PBEsol run on W adatom on Ir(111) (remark: the same calculation in r2SCAN+rVV10 missed its lab check on barriers) finished: adatom migration barrier for hopping in the most favourable direction = 0.680 eV
PBEsol run on single Mo adatom on the Cu_0.75Ni_0.25 top layer of Cu(111) (remark: not checked against measurements; the added element's arrangement is assumed) finished: adatom migration barrier for hopping in the most favourable direction = 0.538 eV
r2SCAN+rVV10 run on single W adatom on 1L-WSe2 (remark: this method missed its lab check on barriers; the adatom is metastable, as it's lower once it enters or rearranges the surface) finished: adatom migration barrier for hopping in the most favourable direction = 0.236 eV
RPBE run on single Co adatom on one layer of pseudomorphic Pd on Ru(0001) (remark: not checked against measurements; the added element's arrangement is assumed) finished: adatom migration barrier for hopping in the most favourable direction = 0.065 eV
PBEsol run on a single Cu adatom on W(110) with Co in a quarter of its top layer (remark: not checked against measurements; the added element's arrangement is assumed) finished: adatom migration barrier for hopping in the most favourable direction = 0.562 eV
PBEsol run on single Mo adatom on the Ta_0.75Sb_0.25 top layer of Ta(110) (remark: not checked against measurements; the adatom is metastable, as it's lower once it enters or rearranges the surface; it may sink or react before it hops; the adatom is partly embedded, or the surface buckles under it; the added element's arrangement is assumed) finished: adatom migration barrier for hopping in the most favourable direction = 1.161 eV, surface exchange barrier = 0.593 eV
r2SCAN+rVV10 run on single Co adatom on the Mo_0.75Sn_0.25 top layer of Mo(110) (remark: not checked against measurements; the added element's arrangement is assumed) finished: adatom migration barrier for hopping in the most favourable direction = 0.892 eV
r2SCAN+rVV10 run on single Rh atom adsorbed on a pseudomorphic Ru single layer on Rh(111) (remark: not checked against measurements; the program warned about an electronic state; the slab's magnetism may be an artefact; the added element's arrangement is assumed) finished: adatom migration barrier for hopping in the most favourable direction = 0.377 eV
rev-vdW-DF2 run on a single Mo adatom on Si(111), with one F on each top Si atom (remark: the same calculation in r2SCAN+rVV10 missed its lab check on barriers; the adatom is metastable, as it's lower once it enters or rearranges the surface; it may sink or react before it hops; functionals disagree on its spin; an idealized termination) finished: adatom migration barrier for hopping in the most favourable direction = 1.095 eV
RPBE run on single Mo adatom on the Co_0.75Cr_0.25 top layer of Co(0001) (remark: not checked against measurements; the added element's arrangement is assumed) finished: adatom migration barrier for hopping in the most favourable direction = 0.494 eV